First-principles data

Bi2RuFeO6 [R3]; PET-OMat-S (machine-learned potential) (remark: not the ground state; without LO-TO splitting); highest phonon wavenumber at q = 0 (without LO–TO splitting): 609 cm-1
ordered Hf₀.₅Zr₀.₅GeO₄ [P422, tetragonal]; r2SCAN; calculated band gap: 4.3 eV